First-principles data

According to LDA, a Ge-for-Sb substitution (Ge_Sb) in BiSbAs2 [R3m, rhombohedral] (1 in 7) has a near-Fermi-level density of states (DOS, window half-width ≈ 0.4 eV) of 0.198 states/eV per atom. At the HISS level, Co substituting for Ni (6-fold site) in LaNiIn [P31m] (1 in 9) shows a near-Fermi-level density of states (DOS, window half-width ≈ 0.4 eV) of 0.560 states/eV per atom. According to PBEsol, Mg3Y3Ir2Au [P-62m] has a near-Fermi-level density of states (DOS, window half-width ≈ 0.4 eV) of 0.620 states/eV per atom. According to r2SCAN+SOC, a neutral Al vacancy in NbMoAlC [P63mc] (32-atom cell) has a near-Fermi-level density of states (DOS, window half-width ≈ 0.4 eV) of 0.429 states/eV per atom. At the r2SCAN+rVV10 level, Zr3O [P6322, hexagonal] shows a near-Fermi-level density of states (DOS, window half-width ≈ 0.4 eV) of 0.629 states/eV per atom. According to MS-B86bl, MoW3Nb3Ta [R3m, rhombohedral] has a near-Fermi-level density of states (DOS, window half-width ≈ 0.4 eV) of 0.719 states/eV per atom. According to vdW-DF2, ScY5Sb6 [C2/m, monoclinic] has a near-Fermi-level density of states (DOS, window half-width ≈ 0.4 eV) of 0.151 states/eV per atom. According to PBEsol, a neutral La antisite on the Ir site (La_Ir) (site 3 of 3) in RhIr4La2Ge3 [P-4m2, tetragonal] (30-atom cell) has a near-Fermi-level density of states (DOS, window half-width ≈ 0.4 eV) of 0.574 states/eV per atom. At the vdW-DF3-opt1 level, CoZn11Hf12N4 [R3m, rhombohedral] (remark: doubtful: the average over energy may be far from the value at the Fermi level itself, and can even change the other way) shows a near-Fermi-level density of states (DOS, window half-width ≈ 0.4 eV) of 0.581 states/eV per atom. According to HSE06, Ga8Pt6Si [R-3, rhombohedral] has a near-Fermi-level density of states (DOS, window half-width ≈ 0.4 eV) of 0.183 states/eV per atom. According to r2SCAN, GaPdRh [I4mm, tetragonal] has a near-Fermi-level density of states (DOS, window half-width ≈ 0.4 eV) of 0.610 states/eV per atom. At the r2SCAN+SOC level, Ru6TiSi5 [Cmmm, orthorhombic] shows a near-Fermi-level density of states (DOS, window half-width ≈ 0.4 eV) of 0.172 states/eV per atom. At the r2SCAN level, Zn2RuY [I4/mmm, tetragonal] shows a near-Fermi-level density of states (DOS, window half-width ≈ 0.4 eV) of 0.353 states/eV per atom. According to HISS, a neutral Si antisite on the Cu site (Si_Cu) (site 3 of 5) in Cu5Si (pentacopper silicide) [Cm, monoclinic] (36-atom cell) has a near-Fermi-level density of states (DOS, window half-width ≈ 0.4 eV) of 0.201 states/eV per atom. According to PBEsol, a Co-for-Ni substitution (Co_Ni) in Ni4TiHf [F-43m, cubic] (1 in 16) has a near-Fermi-level density of states (DOS, window half-width ≈ 0.4 eV) of 1.099 states/eV per atom. According to r2SCAN, a Mo-for-Fe substitution (Mo_Fe) (next to 8 Fe) in gupeiite (triiron silicide) (1 in 24) has a near-Fermi-level density of states (DOS, window half-width ≈ 0.4 eV) of 0.741 states/eV per atom, a spin polarization near the Fermi level of -30.90 %, a net spin magnetic moment per cell of 47.01 μB and a maximum spin magnetic moment on a single atom of 2.681 μB.